* elementary step Si₂Cl₆* → SiCl₂SiCl₃* + Cl* on C54-phase TiSi₂(111) (Si termination) with Cl pre-adsorbed at 8.8 per nm², supercell area of 1.36 nm²: harmonic transition-state theory on optB88-vdW//rev-vdW-DF2 (remark: the same calculation in rev-vdW-DF2 missed its lab check on clean surfaces' barriers; the surface itself rearranges; the layer rearranges into a lower form than its reference; the layer has a lower arrangement that the search missed; counts from the reactant's rearranged layer; the search may have missed a lower arrangement of the layer; may include a further rebuilding of the surface; may be too fast, as any rise to the separated fragments isn't counted) log10 of the forward rate coefficient in s⁻¹ at 200 °C -8.0, log10 of the forward rate coefficient in s⁻¹ at 300 °C -4.4, log10 of the forward rate coefficient in s⁻¹ at 400 °C -1.9